| Crystal | System | Method | Remark | Result |
|---|---|---|---|---|
| the gas-phase dissociative ionization e⁻ + SbCl3(thf) → SbCl2(thf) + Cl⁺ + 2 e⁻ | thf: tetrahydrofuran | B2GP-PLYP-D3(BJ)//ωB97X-D3(BJ) | not checked against measurements | thermochemical threshold at 0 K 16.29 eV |
| the aqueous cleavage of the Ge-O bond of Ge(OH)3-OSiH3 (a cluster model of SiGe's oxide) by HF | no further explicit waters, etchant at 1 mol/L, associative path | PBE0-D3(BJ)/SMD//B3LYP-D4 | this method missed its lab check | ΔGPC relative to isolated reactants (T = 25 °C) 3.2 kJ/mol |
| amorphous AlOF | ligand transfer F* + HI → I* + HF, which hands I to a top Al atom (originally bonded to 4 F and 2 O), 1.39 nm² cell | transition-state theory on HSE06-D3(BJ)//r²SCAN+rVV10 | r2SCAN+rVV10 missed its lab check on barriers; a higher saddle may lie on the way; a lower path may exist; one site of one small amorphous model; the barrier may be largely the molecule's release from another site; the starting site has a lower form | log10 of the gas-surface reaction rate per open site in s⁻¹ at 1 Torr and 150 °C, gas phase as the initial state -2.2; log10 of the gas-surface reaction rate per open site in s⁻¹ at 1 Torr and 250 °C, gas phase as the initial state -1.4; log10 of the gas-surface reaction rate per open site in s⁻¹ at 1 Torr and 350 °C, gas phase as the initial state -0.9; log10(k/s⁻¹) from the adsorbed state at 150 °C -0.5; log10(k/s⁻¹) from the adsorbed state at 250 °C 2.0; log10(k/s⁻¹) from the adsorbed state at 350 °C 3.6 |
| non-polar orthorhombic (Pbcn) HfO2 with Y on 12.5% of the cation sites and W on 6.25% of the cation sites | stress-free, one quasi-random Hf26Y4W2O64 cell | r²SCAN+rVV10 | not checked against measurements | energy difference from the polar Pca2_1 phase, E − E(Pca2_1) 56.3 meV per formula unit |
| dysprosium-doped TiO2 anatase with interstitial hydrogen (1 Dy in place of Ti and 1 H_int in 16 formula units) | min-energy config. found, stress = 0, SG Pm | r²SCAN+rVV10 | not checked against measurements; 4f levels left out | theoretical E_gap 2.57 eV |
| reaction Al(N(CH3)2)Cl* → Al(N(CH3)2)* + Cl* on Al/Cu-terminated η2-CuAl(001) (axes b < c < a) | - | optB88-vdW//rev-vdW-DF2 | this method puts whole depositions too far uphill | surface reaction energy ΔE, each adsorbate in its own cell 0.22 eV |
| gallium zinc oxide (amorphous, 1 Ga per 5 Zn) | Zn atom (neighbours O at 1.91, 1.98, 2.01 and 2.10 Å; nearest metal Zn at 2.71 Å; 2.88 Å from the defect) at interstitial H (charge +1; as a hydroxyl; nearest metals Zn at 2.4 Å, Zn at 2.5 Å, Zn at 2.5 Å, Zn at 2.6 Å and Zn at 2.8 Å) | DFT-r2SCAN | such values missed their lab check; a learned potential made the glass; includes a lasting rearrangement of the glass | C_Q(⁶⁷Zn) -23.3 MHz; quadrupolar asymmetry 0.47 |
| InAs (F-43m) with Hf on 3.12% of the In sites (5.6×10²⁰ cm⁻³) | periodic array of neutral dopants, at the undoped r2SCAN+rVV10 lattice, no spin-orbit coupling | LAK on r²SCAN geometries | not checked against measurements; dopant states pin the Fermi level, so the carrier count is an estimate | rms electron–defect scattering matrix element of the dopant multiplied by supercell volume Ω, for q = 0.90 Å⁻¹ at 1.27 eV from the conduction band edge 130 eV Å³ |
| amorphous oxide with a metal composition of In:Ga:Zn = 3:2:1 | O atom (bonded to 3 In and 1 Ga at 1.97 to 2.15 Å), non-defective cell, melt-quench realization 3 | HSE06 on r²SCAN geometries | such values missed their lab check; a learned potential made the glass; the sign means little, as η is near 1 | nuclear quadrupole coupling constant C_Q of ¹⁷O 0.73 MHz |
| orthorhombic Hf0.5Zr0.5O2(100) film on an amorphous SiO2 substrate | Si atom (bonded to 4 O at 1.56 to 1.69 Å; 2.9 Å from the defect's centre; 1.0 Å into the amorphous SiO2 from the interface) at an O vacancy with added Cl (charge +1; 0.1 Å into the amorphous SiO2 from the interface) in a stack | r²SCAN ΔSCF on HSE06 geometries | atoms' shifts narrowly missed their lab check; one small model of the interface; the alloy is an ordered stand-in; the frozen core made Si's shifts 12% too large in test molecules | ΔEB(Si 2p) referenced to the average line position inside the a-SiO2 layer without the defect 0.38 eV |
| GaAs | interstitial tungsten atom, +3 charge state, S = 3/2, nearly tetrahedral (Td) symmetry | DD-PBE0 on HSE06 geometries | - | N↑ − N↓ summed over all As atoms 0.78 electrons; N↑ − N↓ summed over all Ga atoms 0.29 electrons; N↑ − N↓ summed over all W atoms 1.93 electrons |
| wurtzite AlN co-doped with Mg (8.33% of cation sites) and Hf (8.33% of cation sites) | film orientation (0001), biaxial strain -3%, one Al40Mg4Hf4N48 SQS, switching path: uniform, via layered hexagonal | DFT-r2SCAN | the same calculation in r2SCAN+rVV10 missed its lab check; real films switch at far lower fields | forward intrinsic coercive field (maximum-slope estimate from the switching path) 44.6 MV/cm; backward-switching intrinsic Ec, from the steepest gradient of the energy–polarization path 43.7 MV/cm |